Computed values

We ran OFR2 on TaMo4 (I4/m) and found that its electronic DOS in a window of about ±0.2 eV centered on the Fermi energy is 0.477 states/eV per atom.